DFT results

| Formula | Symmetry | Theory | Remark | Lowest zone-center optical phonon frequency (negative if imaginary) [cm^-1] |
|---|---|---|---|---|
| Ta2NbC3 | I4/mmm | PET-OMAD-S (machine-learned potential) | - | 111.5 |
| MgIn2TiN4 | P-6m2 | PET-OMat-S (machine-learned potential) | - | 84.93 |
| InGaSSe | R3m | PBE+D3(BJ) | - | 52.66 |
| TaSiC2 | R3m | PBE | - | 140.2 |
| AuGaTe2 | P3m1 | LDA | - | 26.01 |
| YScAlN3 | P3m1 | PET-OMat-S (machine-learned potential) | - | 139.1 |
| Ti8CN3 | Cmmm | PET-OMat-S (machine-learned potential) | - | 161.5 |
| MoCrSiGe | P21 | MACE-MPA-0 (machine-learned potential) | - | 106.1 |
| LuScNi2Sb2 | R3m | PBEsol | - | 107.1 |
| Y2Mn2AlSb | Amm2 | MACE-MPA-0 (machine-learned potential) | - | 73.37 |
| Ta2AsP | Imm2 | SevenNet-l3i5 (machine-learned potential) | - | 103.0 |
| ScVAlAs | Pmn21 | PBEsol | - | 100.4 |
| Y2ScGaN4 | R3m | PBEsol | - | 77.45 |
| HfTiN2 | P4/nmm | PBE | - | 114.8 |
| CoAgSi4 | R-3m | SevenNet-0 (machine-learned potential) | doubtful: it relaxed to a cell whose proportions differ from the given one's by over 8% | 41.81 |
| Ru5Ni | Pmn21 | PET-OMat-S (machine-learned potential) | - | 83.96 |
| In3Al2As4Sb | R3m | PET-OMat-S (machine-learned potential) | - | 30.04 |
| In2Ga2AlAs5 | R3m | PBE | - | 35.32 |
| RuCoSi2 | P21 | MACE-MPA-0 (machine-learned potential) | - | 135.0 |
| WMoGeSi3 | Amm2 | SevenNet-0 (machine-learned potential) | - | 72.74 |
| HfZrN | Pmn21 | PET-OMAD-S (machine-learned potential) | - | 108.6 |
| ZrNb3C2N2 | P3m1 | PBEsol | - | 111.0 |
| Hf2RuNi | P4/mmm | PET-OMat-S (machine-learned potential) | - | 78.10 |
| ZrSn2S3Se3 | Cm | MACE-MPA-0+D3(BJ) (machine-learned potential) | - | 47.69 |